DFT results

DFT-r2SCAN predicts that rhombohedral NaCu3S2 (No. 166) has a volume of 16 A^3/atom.
WC gives Ba3Sc2O7 (I4/mmm) (remark: doubtful: the average over energy may be far from the value at the Fermi level itself, and can even change the other way) a density of states within about 0.4 eV of the Fermi energy of 0.951 states/eV per atom.
SevenNet-0+D3(BJ) (machine-learned potential) predicts that trigonal NaZnCoH6 (No. 149) has a bulk elastic modulus of 43 GPa.
SCAN predicts that monoclinic indium bismuthide (InBi) (No. 10) (ordered P2/m structure with 42% unlike-atom pairs) has a density of states within about 0.4 eV of the Fermi energy of 0.480 states/eV per atom.